First-principles data

compound	space group	system	theory	volume [Å³ per atom]
ScAgZn₆	Cmmm	P4/mmm configuration	DFT-PBEsol	15